Calculated properties

Formula  Symmetry  Case  Method  Remark  Result
bixbyite In2O3  Ia-3  Zn on In's site next to a vacancy of In, in the lowest form on its migration path  HSE06  the pair may not be bound; a rival form or path lies close; not checked against measurements  lowest diagonal component of the elastic dipole tensor in its principal axes, for charge state -4 and a Fermi level at the valence band edge (positive if it swells the crystal) 7.9 eV; P2 (principal elastic dipole components ordered P1 ≤ P2 ≤ P3, positive = expansive), q = -4, EF = E_VBM 8.7 eV; largest principal value of the elastic dipole tensor in charge state -4 with the Fermi level at the VBM (positive for lattice expansion) 13.4 eV
short-circuited CoAl(001)/wz-Al0.67Sc0.33N(0001)/CoAl(001) heterostructure with each electrode terminated by its Co plane  -  8 cation planes thick, ordered alloy with zigzag chains of the rarer cation, CsCl-type CoAl strained to fit the film, abrupt single-domain model, at the interface that the polarization points away from  r²SCAN+rVV10  not checked against measurements  N_contacts/A for N(film)–Co(electrode) 12.1 per nm²; shortest contact distance between film N and electrode Co atoms 1.84 Å; mean interfacial bond length between film N and electrode Co 1.95 Å; N_contacts/A for Al(film)–Co(electrode) 12.1 per nm²; shortest contact distance between film Al and electrode Co atoms 2.51 Å; mean interfacial bond length between film Al and electrode Co 2.77 Å